Al2AsSb (space group R3m) by GW (G0W0@PBE) → calculated band-gap energy 1.28 eV
Bi3SbTe6 (space group R3m), (001) plane strained biaxially by -1% by PBE+D3(BJ) → cell volume per atom 32.8 Å^3/atom
AlAuGd (space group Pnma) by PBE+U → cell volume per atom 21.5 Å^3/atom
pyrite-type RhSe2 by PET-OMAD-S (machine-learned potential) → lowest optical phonon frequency at Γ (imaginary shown as negative) 85.29 cm-1
Hf2TaSi3C6 (space group P3m1), keeping the TaTi2Si3C6 lattice by GGA-PBEsol → mean NN distance 1.924 Å, Hf-site bond length averaged over the 4 nearest neighbours 2.064 Å
SnHf3O8 (space group P-1) by r²SCAN → cell volume per atom 13.8 Å^3/atom
ScSbSeTe2, sheet by HSEsol → calculated minimum direct band gap 1.328 eV
lithium niobite (NbLiO2), uniaxially strained by -3.6% along [0001], zero transverse strain by GGA-PBEsol → calculated band-gap energy 1.62 eV
Ti3SnS8 (space group P-4) by GGA-PBEsol (remark: doubtful) → harmonic average of the effective mass of holes over crystal directions 1.706 m0
Zn2HgCdS4 (space group P3m1), (10-10) plane strained biaxially by +2% by r²SCAN → elastic strain energy 6.110 meV/atom, average in-plane stress (tensile positive) 2.138 GPa
Mg2CdZnO4 (space group P3m1), at 3 GPa by HSE06+D4 → calculated minimum direct band gap 2.526 eV
wurtzite ZnS, shear strain of +1.2% between the [11-20] and [1-100] directions by GGA-PBE → mean NN distance 2.355 Å, minimum first-shell coordination distance d_min of S 2.355 Å, largest S–ligand distance in the first coordination shell 2.362 Å
Pd8Ge3Si5 (space group Cm) by r²SCAN → density of electronic states g(E) within roughly 0.4 eV on either side of the Fermi level 0.251 states/eV per atom
zinc-blende ZnSe by Stillinger-Weber (force field) → ΘD (elastic) 265.7 K; vs experiment: Debye temperature 270 K (calorimetric, T to 0 limit, from fit to heat capacity data)
Ni2SeO (space group P4/mmm) by LAK → density of electronic states g(E) within roughly 0.2 eV on either side of the Fermi level 0.237 states/eV per atom, avg. Fermi velocity vF 5.292 10⁵ m/s, DOS spin polarization near EF -40.63 %, largest local magnetic moment (spin contribution) 1.594 Bohr magnetons
Zr2SSe3 (space group P3m1) by r²SCAN (remark: doubtful: it includes the strain energy of another functional's geometry) → formation energy per atom -1.63 eV/atom
SnSb2S2Te2, two-dimensional crystal, biaxially strained in plane by +4% by HSE06@PBE (remark: doubtful) → E_vac − E_CBM 5.09 eV
HgCd3Se2Te2 (space group Pmm2), (001) plane strained biaxially by -3% by DFT-LDA → elastic strain energy 8.002 meV/atom, average in-plane stress (tensile positive) -1.399 GPa
MgKSb (space group P4/nmm) by PET-OMat-S (machine-learned potential) → K0 22 GPa
VCrS4 (space group P-6m2) by DFT-LDA → density of electronic states g(E) within roughly 0.2 eV on either side of the Fermi level 0.487 states/eV per atom, largest local magnetic moment (spin contribution) 0.000 Bohr magnetons
NiCoF4 (space group Cmmm) by PET-OMat-S (machine-learned potential) → cell volume per atom 11.8 Å^3/atom
PtLa2Si6 (space group Amm2), (001) plane strained biaxially by -1.6% by GGA-PBEsol → lattice parameter a 4.026 Å, b 3.921 Å, length of lattice vector c 22.29 Å, ρ_calc 6.055 g/cm3, mean NN distance 2.516 Å, minimum first-shell coordination distance d_min of La 3.035 Å
natrite (Na2CO3), (010) plane strained biaxially by +2%, remaining dimensions unchanged by GGA-PBEsol (remark: doubtful) → harmonic average of the effective mass of holes over crystal directions 2.976 m0
Ag (space group Fm-3m) by SevenNet-0 (machine-learned potential) → energy with respect to the hexagonal close-packed structure -0.18 meV/atom